ordered Hf$_{0.5}$Zr$_{0.5}$O$_{2}$ (Pc), H-Mg pair ($\mathrm{H_{i}}$–$\mathrm{Mg_{Hf}}$), net spin 1 μB at charge 0 and 0 μB at charge -1, in a metastable form at charge -1
functional: hybrid DFT (HSE06)
remark: one charge is never the lowest (negative U); the host also self-traps holes; such energies were too low in their lab check
Franck-Condon photoionization energy for hole release from charge 0: 2.41 eV

crystalline InAlP$_{2}$ (P-4m2) with 6.8×10²⁰ cm⁻³ of Zn impurities at 6.25% In-site occupancy, ordered alloy, periodic array of neutral dopants, at the undoped r2SCAN lattice, no spin-orbit coupling
functional: TASK on r2SCAN geometries
remark: not checked against measurements
energy of the conduction-band valley at fractional position 0.21 along the Γ→Z line relative to the conduction-band minimum, undoped host: 0.113 eV
shift on doping of the conduction valley located 0.21 of the way from Γ to Z relative to the conduction band minimum: -0.014 eV
E$_{R}$ − E$_{c}$ in the undoped host: 0.117 eV
change on doping in the energy of the conduction valley at R relative to the band edge: -0.014 eV

cubic dysprosium(III) oxide, Au interstitial ($\mathrm{Au_{i}}$)
functional: hybrid DFT (HSE06)
remark: this charge state isn't settled
minimum Au–O interatomic distance in charge state -2: 2.47 angstrom

amorphous In-Ga oxide (In:Ga = 1:5), Ga atom (bonded to 4 O at 1.79 to 1.89 Å) (the lower in coupling of 2 such), defect-free, quenched sample 6
functional: LAK on r2SCAN geometries
remark: such values missed their lab check; a learned potential made the glass
⁷¹Ga C_Q: -20.2 MHz

N$_{2}$O* → NO* + N* on Ru(0001) already carrying 9.8 × 10¹⁴ CO/cm², 1.02 nm² cell
functional: RPBE//rev-vdW-DF2
remark: the barrier may be too high, as the path starts above the reactants' lowest state; the reactant is unbound in this method, so this means little
forward barrier E$_{a}$,fwd, referenced to the adsorbed reactant: 0.62 eV

cubic BN (F-43m) with Ge at 1.56% of the N positions and a dopant density of 1.3 × 10²¹ /cm³, periodic array of neutral dopants, at the undoped r2SCAN lattice, site symmetry 3m, no spin-orbit coupling
functional: LAK on r2SCAN geometries
remark: not checked against measurements; another form is close in energy, and other methods may prefer it
calculated average energy above E$_{V}$ of the second-lowest minority-spin defect band in the gap: 3.02 eV
calculated lowest energy of the second-lowest minority-spin intragap impurity band above the VB edge: 2.78 eV
calculated E$_{top}$ − E$_{VBM}$ of the second-lowest minority-spin impurity band in the gap: 3.25 eV
filling of the second-lowest minority-spin impurity band in the gap: 0.0 %
Ge share of the second-lowest minority-spin impurity band in the gap: 36 %
share of the second-lowest minority-spin intragap impurity band carried by the host atoms adjacent to the Ge dopant: 30 %

first transition state in the aqueous oxidation of the Si-H bond of SiH(SiH3)(OH)-H (a cluster model of silicon) by peracetic acid, 3 further explicit waters, etchant at 1 mol/L, multistep oxidation; at this point: Si-O forms and 2 H transfers
functional: B3LYP-D4/C-PCM
Si–H_LG distance (LG: leaving group): 1.487 angstrom
abs(ν$_{imag}$): 388 1/cm
forming Si–O bond distance: 2.061 angstrom
bond angle between the attacking and departing groups: 77 °

cubic gold dialuminide (Fm$\bar{3}$m), In dopant on an Al site ($\mathrm{In_{Al}}$), rich limits set by the pure elements or spontaneous vacancies, ignoring other compounds
functional: optB86b-vdW on r2SCAN geometries
remark: not checked against measurements
solution energy of In under Au-rich conditions, relative to bulk In: 0.05 eV
solution energy of In under Al-rich conditions, relative to bulk In: 0.71 eV

the reaction SiH2Cl2* → SiH2Cl* + Cl* on Si-terminated CoSi2(111) precovered with 5.4 Co per nm², 1.12 nm² cell
functional: optB88-vdW//rev-vdW-DF2
remark: the same calculation in rev-vdW-DF2 missed its lab check on clean surfaces' barriers; the barrier may be far too high, as the path may not begin at the reactant's lowest pose; the program warned about an electronic state; the clean surface was searched harder than the layer; it binds differently on the clean surface
ΔE$_{a}$,app (covered − clean), with gas-phase reference states: -1.00 eV

AlCl3 adsorbed on Al-terminated RuAl(100) precovered with 11.2 CO per nm², 1.07 nm² cell
functional: rev-vdW-DF2
remark: this method missed its lab check on clean surfaces; it may split as it lands; it binds differently on the clean surface
ΔE$_{ads}$ relative to the clean surface (positive = weaker adsorption): 2.25 eV

gas-phase formation of RuOClF$_{3}$ and BCl$_{2}$F from RuOF$_{4}$ and BCl$_{3}$ via ligand exchange
functional: PW6B95-D3(BJ)//ωB97X-D3(BJ)
remark: not checked against measurements; part of the path wasn't followed, so the barrier may be higher
ΔH‡(298 K) relative to separated reactants on the singlet surface: 22.7 kJ/mol

gas-phase ion-pair formation e⁻ + Y(NH2)(NEtMe)2 → Y(NH2)(NEtMe)⁻ + NEtMe⁺ (rearranged) + e⁻
functional: ωB97M-V//ωB97X-D3(BJ)
remark: not checked against measurements
thermochemical threshold at 0 K: 8.05 eV